First-principles data

When an O atom (bonded to 1 In, 1 Ga and 2 Zn; 3.36 Å from the defect) (the higher in coupling of 2 such) at an O vacancy (charge 0; the missing O was bonded to 2 In and 1 Zn; nearest metals Zn at 1.7 Å, In at 1.9 Å, In at 2.4 Å, Zn at 2.9 Å and Zn at 3.1 Å) in amorphous InGaZnO4 (cooled at 270 K/ps) is calculated with HSE06 on r2SCAN geometries (remark: such values missed their lab check; a learned potential made the glass), the ¹⁷O QCC (C_Q) is 5.22 MHz.